NaInSn [F-43m] | DFT (r2SCAN) | mean atomic volume 28.4 Å³ per atom
Na2Cd2O3 [Imma] | r2SCAN+U | volumetric mass density 4.99 g/cc | formation energy ΔEcp relative to the most competing phases 36 meV atom⁻¹